Simulation summary

r²SCAN predicts that a (311) slab of LuB12 (lutetium boride) [Fm-3m, #225] has a surface energy γ of 3.0 J m-2.